Computed values

| crystal | case | functional | remark | result |
|---|---|---|---|---|
| an adlayer of atomic Cl on Si-terminated Mo5Si3(110) | 1.01 nm² cell | harmonic free energies on optB88-vdW//rev-vdW-DF2 | not checked against measurements; rough, and ignores reactions | equilibrium coverage (200 °C, under 10 Pa of Cl2) 9.0 per nm²; equilibrium coverage (300 °C, under 10 Pa of Cl2) 9.0 per nm²; equilibrium coverage (400 °C, under 10 Pa of Cl2) 9.0 per nm² |
| CO/MoSi2(110) adlayer (tetragonal, Mo/Si-terminated substrate) | supercell area of 1.25 nm² | harmonic free energies on r²SCAN+rVV10//rev-vdW-DF2 | not checked against measurements; rough, and ignores reactions | equilibrium coverage (200 °C, under 10 Pa of CO) 5.6 per nm²; equilibrium coverage (300 °C, under 10 Pa of CO) 5.6 per nm²; equilibrium coverage (400 °C, under 10 Pa of CO) 5.6 per nm² |
| an adlayer of atomic Br on Sc/Si-terminated ScSi(010) (axes c < a < b) | 1.16 nm² cell | harmonic free energies on optB88-vdW//rev-vdW-DF2 | not checked against measurements; rough, and ignores reactions | equilibrium coverage (200 °C, under 10 Pa of Br2) 6.9 per nm²; equilibrium coverage (300 °C, under 10 Pa of Br2) 6.9 per nm²; equilibrium coverage (400 °C, under 10 Pa of Br2) 6.9 per nm² |
| PF3(ads) layer on NiSi(010) (Ni/Si-term., b < a < c) | supercell area of 1.16 nm² | harmonic free energies on r²SCAN+rVV10//rev-vdW-DF2 | not checked against measurements; rough, and ignores reactions; a lower bound, as no denser layer was counted | equilibrium coverage (200 °C, under 10 Pa of PF3) 3.5 per nm² |
| HfN(100) slab with Hf/N termination and a CO adsorbate layer | supercell area of 1.03 nm² | harmonic free energies on r²SCAN+rVV10//rev-vdW-DF2 | not checked against measurements; rough, and ignores reactions | equilibrium coverage (200 °C, under 10 Pa of CO) 9.7 per nm²; equilibrium coverage (300 °C, under 10 Pa of CO) 0.0 per nm²; equilibrium coverage (400 °C, under 10 Pa of CO) 0.0 per nm² |
| NO adlayer on the Si-terminated HfSi(210) surface (b < c < a) | supercell area of 1.07 nm² | harmonic free energies on optB88-vdW//rev-vdW-DF2 | not checked against measurements; rough, and ignores reactions; a lower bound, as no denser layer was counted | equilibrium coverage (200 °C, under 10 Pa of NO) 10.3 per nm²; equilibrium coverage (300 °C, under 10 Pa of NO) 9.4 per nm² |
| atomic N adlayer on the Si-terminated ZrSi2(021) surface (c < a < b) | supercell area of 0.92 nm² | harmonic free energies on rev-vdW-DF2 | not checked against measurements; rough, and ignores reactions; a lower bound, as no denser layer was counted | equilibrium coverage (200 °C, under 10 Pa of N2) 18.6 per nm²; equilibrium coverage (300 °C, under 10 Pa of N2) 18.6 per nm²; equilibrium coverage (400 °C, under 10 Pa of N2) 18.6 per nm² |
| an adlayer of atomic H on Si/Ti-terminated C54-TiSi2(131) (axes a < b < c) | 1.11 nm² cell | harmonic free energies on rev-vdW-DF2 | not checked against measurements; rough, and ignores reactions | equilibrium coverage (200 °C, under 10 Pa of H2) 0.0 per nm²; equilibrium coverage (300 °C, under 10 Pa of H2) 0.0 per nm²; equilibrium coverage (400 °C, under 10 Pa of H2) 0.0 per nm² |